DFT results

Crystal  Case  Functional  Density of states N(E) averaged over approximately E_F ± 0.2 eV [states/eV per atom]
TaSe2 (tantalum(IV) selenide)  freestanding sheet, 2L, θ = 180°, Se atop Se  PBEsol  0.793